Calculated properties

At the CCSD(T) with measured sublimation enthalpies level, the reaction Ru(dmbd)(CO)3(g) + 6 NH3(g) → Ru(s) + 6 HCN(g) + 3 CO(g) + 11 H2(g) (dmbd: 2,3-dimethylbutadiene) shows a reaction enthalpy ΔH at T = 298 K of 12.42 eV.

At the CCSD(T) with measured sublimation enthalpies level, iridium deposition via IrH(PF₃)₄(g) + 1/2 CH₃OH(g) → Ir(s) + 4 PF₃(g) + 1/2 CH₄(g) + 1/2 H₂O(g) shows a reaction enthalpy ΔH at T = 298 K of 1.98 eV.

At the CCSD(T) with measured sublimation enthalpies level, the reaction Mo(N(CH3)2)4(g) → Mo(s) + 2 HN(CH3)2(g) + 2 CH3NCH2(g) shows a reaction enthalpy ΔH at T = 298 K of -0.06 eV.

According to ωB97M-V with measured sublimation enthalpies and rev-vdW-DF2's formation energy of the solid, the reaction MoBr₄(g) + 4 SiH₃N(CH₃)₂(g) → MoSi₂(s) + 4 CH₃NCH₂(g) + 2 SiBr₂(g) + 8 H₂(g) (remark: this method missed its lab check) has a reaction enthalpy ΔH at T = 298 K of 3.48 eV.